compound & space group & method & remark & magnetic moment [μB/atom] \\
\hline
CsPt$_4$Ge$_3$ & No. 123 & r2SCAN+rVV10 & - & 0.00 \\
PrO(NO$_3$) & No. 54 & r2SCAN+rVV10 & 4f moments left out & 0.00 \\
Na$_2$TiF$_6$ & No. 150 & DFT-r2SCAN & - & 0.00 \\
SiPCl & No. 29 & r2SCAN+D4 & - & 0.00 \\
Cd3PbO & Pm-3m & r2SCAN+rVV10 & - & 0.00 \\
KTh$_2$V$_3$O$_{12}$ & No. 88 & DFT-r2SCAN & - & 0.00 \\
ordered SnSe$_{0.5}$S$_{0.5}$ & No. 26 & HSE06+D3 & - & 0.00 \\
HgPtSeS & No. 4 & r2SCAN+rVV10 & - & 0.00 \\
BaPtBi & P-6m2 & DFT-PBEsol & - & 0.00 \\
Ac4BiSb3O4 & Cm & r2SCAN+rVV10 & - & 0.00 \\
BaS$_2$ & No. 15 & DFT-HSE06 & - & 0.00 \\
TlAg$_4$Te$_4$ & No. 12 & r2SCAN+rVV10 & - & 0.00 \\
LiBe$_3$AlS$_5$ & No. 4 & DFT-r2SCAN & - & 0.00 \\
Li2ZnMo2N4 & R3m & DFT-PBEsol & - & 0.00 \\
Zr6PdAl & Pm-3 & r2SCAN+rVV10 & - & 0.00 \\
CsN$_3$ & No. 12 & DFT-r2SCAN & - & 0.00 \\
Sr$_2$C$_2$I & No. 12 & DFT-r2SCAN & - & 0.00 \\
Zr$_3$Ni$_{20}$P$_6$ & No. 225 & DFT-r2SCAN & - & 0.00 \\
skutterudite CoAs3 & Im-3 & DFT-r2SCAN & - & 0.00 \\
NbSb$_2$ & No. 12 & r2SCAN+rVV10 & - & 0.00 \\
Ba$_4$SiB$_9$N$_9$F$_{12}$ & No. 143 & DFT-r2SCAN & - & 0.00 \\
bastnäsite-(Y) (Y(CO$_3$)F) & - & DFT-r2SCAN & - & 0.00 \\
HgHCO$_3$ & No. 12 & HSE06+D3 & - & 0.00 \\
HoAgHgZn & No. 216 & DFT-r2SCAN & 4f moments left out & 0.00 \\
H$_2$B$_2$P$_2$O$_7$ & No. 5 & DFT-r2SCAN & - & 0.00 \\
Sr$_3$TiNb$_2$O$_{10}$ & No. 63 & DFT-PBEsol & - & 0.00 \\
CaAcN$_3$ & No. 8 & DFT-PBEsol & - & 0.00 \\
BaAu$_2$Sn$_2$ & No. 129 & DFT-r2SCAN & - & 0.00 \\
K$_4$HgP$_2$ & No. 166 & r2SCAN+rVV10 & - & 0.00 \\
ErGa$_4$ & No. 74 & DFT-r2SCAN & 4f moments left out & 0.00 \\
La$_3$CuSnO$_7$ & No. 173 & DFT-r2SCAN & - & 0.00 \\
Nb$_4$FeSi & No. 124 & DFT-r2SCAN & - & 0.00 \\